DFT results

Crystal; Symmetry; System; Theory; DOS near E_F (about ±0.2 eV) [states/eV per atom]
Cu₃Ag₂In; C2; on the lattice of Ag2Au3In; optPBE-vdW; 0.347